Computed values

Compound  Space group  Method  Extinction coefficient k of the film at 365 nm  n_film(365 nm)
Os4MgSc5  R-3m, no. 166  r2SCAN, with independent particles  2.63  3.28
LaRu3C  Pm-3m  r2SCAN+rVV10, with independent particles  1.89  3.07
BiSnPt2HfLu  P-4m2, no. 115  r2SCAN with the gap of HSE06, with independent particles  2.84  3.42
Nb8Li7O24  P1, no. 1  r2SCAN with the gap of HSE06, with independent particles  0.11  2.29
W2CuAl5  P-4m2  r2SCAN, with independent particles  2.82  4.12
Bi2SeS2  R-3m, no. 166  r2SCAN with the gap of HSE06, with independent particles  3.39  4.51
AlIn2Li2Ge2As  Imm2, no. 44  r2SCAN with the gap of HSE06, with independent particles  2.46  4.07
Ni4FeTa2  C2/m, no. 12  r2SCAN, with independent particles  3.37  3.23
ScBi3O7  C2221, no. 20  r2SCAN, with independent particles  0.29  2.36
Re4Os2Ir  P21/m  r2SCAN, with independent particles  4.09  4.24
Al8Ca12Sb15As  Pm, no. 6  r2SCAN with the gap of HSE06, with independent particles  2.50  3.98
AgGe2AsP2  Cmc21, no. 36  r2SCAN with the gap of HSE06, with independent particles  2.07  3.62
2H-GaSb  -  r2SCAN with the gap of HSE06, with independent particles  2.71  4.63
Ni4KO8  I4/m, no. 87  r2SCAN+U, with independent particles  1.79  2.40
SnRhMgSc  F-43m, no. 216  r2SCAN with the gap of HSE06, with independent particles  2.43  4.09
TaW2GeSi5  I4mm  r2SCAN, with independent particles  2.50  4.05
Re3CO  P-3m1, no. 164  r2SCAN, with independent particles  2.04  3.75
Ir4Ru4La3B6  Fmmm, no. 69  r2SCAN, with independent particles  2.53  2.94
Nb2MgO4  Pnnm, no. 58  r2SCAN with the gap of HSE06, with independent particles  0.86  3.37
VRhO4  P43, no. 78  r2SCAN+U with the gap of HSE06, with independent particles  1.89  2.63
Nb2Ga2Li2O9  P-3c1, no. 165  r2SCAN with the gap of HSE06, with independent particles  0.00  2.29
Ni2Si  Pnma, no. 62  r2SCAN, with independent particles  1.99  2.26